Si–N scission of a water-solvated silicon nitride cluster (SiH(OH)2-NHSiH3) by HF in combination with the H3O⁺ cation, associative mechanism, 3 additional explicit waters, preformed etchant complex at 1 mol/L
functional: LC-ωPBE-D3(BJ)/SMD//B3LYP-D4
remark: this method missed its lab check; the change with temperature is unreliable; ωB97M-V's Si-N barriers are far below those from measured etch rates
log10 of the Eyring rate per bond in s⁻¹ (80 °C, 1 mol/L of preassociated etchant): 6.9

gas-phase dissociative ionization e⁻ + AsH2Et → AsHEt⁺ + H + 2 e⁻
functional: ωB97M-V//ωB97X-D3(BJ)
remark: not checked against measurements
thermochemical threshold energy at 0 K: 10.95 eV

gas-phase dissociative ionization e⁻ + AlH2(NEtMe2) → AlH2 + NEtMe2⁺ + 2 e⁻
functional: B2GP-PLYP-D3(BJ)//ωB97X-D3(BJ)
remark: not checked against measurements
thermochemical threshold energy at 0 K: 8.74 eV

initially clean Al(110) after adsorption of 17.8 O atoms per nm², reaction O(g) → O(surface), lateral cell area of 0.90 nm²
functional: RPBE//r²SCAN+rVV10
remark: r2SCAN+rVV10 missed its lab check; a rebuilt layer, which a real surface needn't reach
mean reaction energy (from zero up to this coverage): -7.22 eV

amorphous 1:2:1 indium-gallium-zinc oxide, O atom (bonded to 2 In and 2 Ga; 2.84 Å from the defect) at interstitial H (charge -1; as H on metal; nearest metals Zn at 1.6 Å, In at 2.2 Å, Ga at 2.2 Å, Ga at 3.3 Å and Zn at 3.6 Å)
functional: HSE06 on r²SCAN geometries
remark: such values missed their lab check; a learned potential made the glass; usually not the lowest form at this charge; includes a lasting rearrangement of the glass
quadrupole coupling C_Q of ¹⁷O: 4.34 MHz

AuAl (P21/m), off-center Cl on Au's site, the 2e Au site whose nearest neighbor is Al at 2.59 Å, cell with β = 92°
functional: DFT-PBEsol
remark: not checked against measurements
formation energy relative to that of Cl's most stable site (extreme Au-rich limit, where a native defect costs no energy): 0.25 eV
formation energy relative to that of Cl's most stable site (extreme Al-rich limit, where a native defect costs no energy): 0.25 eV
formation energy relative to that of Cl's most stable site (chemical potentials midway between their two extremes): 0.25 eV

initially bare amorphous InGaZnO4 surface at an adsorbed HF coverage of 6.0 nm⁻², removal of one surface atom as ZnF2(g), lateral cell area of 1.16 nm²
functional: HSE06//r²SCAN+rVV10
remark: not checked against measurements; a rebuilt layer, which a real surface needn't reach; an upper bound; one patch of a glass that a learned potential made
removal energy (at the easiest site found, with any ligands taken from the surface): 3.81 eV

a-Al2O3 with a surface OH coverage of 7.2 per nm², reaction OH* + tBuCOOH → O2CtBu* + H2O (tBuCOOH = pivalic acid), lateral cell area: 1.11 nm²
functional: optB88-vdW//r²SCAN+rVV10
remark: r2SCAN+rVV10 missed its lab check on barriers; one patch of a glass that a learned potential made; the slab has a lower form
transition-state energy (relative to the separated reactants): -1.22 eV

W (Im-3m), molybdenum on the tungsten site at a pure edge dislocation with Burgers vector along ⟨100⟩, b = ⟨100⟩, line direction ⟨011⟩, slip plane (011), defect spacing of 8.9 Å along the line
functional: RPBE on PBEsol geometries
remark: the same calculation in r2SCAN missed its lab check
binding energy to the dislocation (positive if they attract): 0.21 eV

bare monoclinic HfO2(-111) substrate, ordered monolayer of the thiol C12H10S (R-SH → RS* + H*, R = biphenyl-4-yl, H* on a surface anion), 4.58 molecules/nm², 2 per cell
functional: r²SCAN+rVV10 on rev-vdW-DF2 geometries
remark: this kind of calculation missed its lab check; such changes were mostly too negative; protons moved, so the layer isn't quite the equation's product
change in work function on coating (the step in the vacuum level, with no band bending): -1.17 eV

electron-impact fragmentation of SiCl2(NH3) gas into the anion SiCl2⁻ and the cation NH3⁺
functional: CCSD(T)//ωB97X-D3(BJ)
remark: not checked against measurements
thermochemical threshold energy at 0 K: 9.81 eV

one F atom replacing one O atom in amorphous In-Ga-Zn oxide (In:Ga:Zn atomic ratio 4:2:3), O site with Zn–O = 2.08 Å and In–O = 2.11, 2.18, 2.21 Å before defect formation, EF = E_CBM, chemical potentials from ½F2 and ½O2
functional: DFT-r2SCAN
remark: a learned potential made the glass; not checked against measurements; one site in one model; in a larger cell the conduction band may take its electrons
formation energy (charge -1): 0.85 eV

Cl-covered Si(001)-2×1, strained by −1.5% in its plane, reaction Ge (second layer) + Si (top layer) → Ge (top layer) + Si (second layer) (direct exchange between the top two layers; the two bonded atoms swap places directly, with no adatom or vacancy to help), 2.29 nm² slab cell
functional: RPBE//r²SCAN+rVV10
remark: not checked against measurements
reaction energy: 0.28 eV

a-Si3N4 with an areal density of 4.3 per nm² for NH2 and 4.3 per nm² for NH, reaction [C5H7O2]* + Mo(cht)(CO)3 → [C5H7O2]Mo(cht)(CO)2* + CO (Mo(cht)(CO)3 = tricarbonyl(cycloheptatriene)molybdenum) at a full inhibitor layer of acetylacetone (enol) (bound by Hacac + NH2* → C5H7O2* + NH3; 3.4 per nm²), less one molecule per cell,, 1.16 nm² slab cell, gas phase at 10 Pa
functional: transition-state theory on r²SCAN+rVV10
remark: not checked against measurements; an unconfirmed saddle; its edge-sharing tetrahedra may be unusually reactive; one patch of a glass that a learned potential made; the slab has a lower form; with estimated vibrations
Arrhenius activation energy of the reaction from the adsorbed state (250 °C): 1.49 eV
log10 of the prefactor of the reaction from the adsorbed state in s⁻¹ (250 °C): 13.3
log10 of the rate constant of the reaction from the adsorbed state in s⁻¹ (250 °C): -1.0
log10 of the reverse rate constant in s⁻¹ (250 °C): 8.5
log10 of the reaction probability per collision (250 °C): -12.4

Ga1 Sb1, Sb-site Ge
functional: r²SCAN+rVV10 with HSE06 band edges + a hydrogenic model with r²SCAN's band mass
remark: an unsure finite-size correction; spin-orbit coupling matters here, and is left out; this method missed its lab check
transition level above valence band (0/-1): 0.02 eV
transition level below conduction band (0/-1): 0.86 eV
expt.: Ga1 Sb1 (F-43m): defect level above the valence band 9.5 meV, or 0.0095 eV (for Ge, acceptor, Sb site)

initially unpassivated NiAl(110) with oxygen adsorbed to an areal density of 8.7 atoms/nm², reaction 1/2 O2(g) → O(surface), lateral cell area of 0.92 nm²
functional: r²SCAN+rVV10
remark: this method missed its lab check; a rebuilt layer, which a real surface needn't reach; r2SCAN+rVV10's magnetism here may be an artefact
mean reaction energy (from zero up to this coverage): -3.81 eV
mean reaction energy (from 4.3 per nm² up to this coverage): -3.96 eV